Computed values

We ran r2SCAN on HSE06 geometries on the Mn-In pair (Mn_Ga–In_Ga) in GaN (charge +2, spin 1, about C1 symmetry, nucleus: Ga with 4 N at 1.92 to 2.03 Å, 3.19 Å from the atom with the most spin) and found that its C_Q(⁶⁹Ga) is 26.6 MHz and its net spin within the atom's Voronoi cell is 0.009 electrons.
When a stack of two identically oriented MoS2 monolayers gliding from the AbA BcB to the AbA CaC arrangement (+4% equibiaxial strain, bottom-up stacking notation, uppercase anions) is calculated with rev-vdW-DF2 (remark: not checked against measurements), the maximum shear stress along the interlayer sliding path is 536 MPa.
When the reaction Si-Si + CH3OH → Si-OCH3 + H-Si of one molecule with one Si-Si bond in a-SiC:H with 42 at.% H (modeled as Si40C44H60) (at one representative 2.47 Å bond, attacked Si coordinated to 3 C and 1 Si, leaving Si coordinated to 3 C and 1 Si at 101°, 110° and 119° to that bond) is calculated with rev-vdW-DF2 on r2SCAN+rVV10 geometries (remark: the same calculation in r2SCAN+rVV10 missed its lab check on reaction energies; the glass is a bond-switching model), the reaction energy relative to the gas-phase molecule and the pristine glass (negative = exothermic) is 0.70 eV.
We ran HSE06 on the Ta-S pair (Ta_Hf–S_O) in monoclinic HfO2 in P21/c (charge -1, spin 1, on the O site with 3 Hf at a mean 2.08 Å, about C1 symmetry, nucleus: Hf with 6 O at 2.04 to 2.34 Å and 1 S at 2.37 Å, 4.41 Å from the atom with the most spin) (remark: hardly checked against measurements for such a metal; the isotropic part lacks core polarization) and found that its isotropic hyperfine coupling constant of ¹⁷⁷Hf is 10.6 MHz and its ¹⁷⁷Hf dipolar HFC A_dip (A∥ = A_iso + 2A_dip) is 0.56 MHz.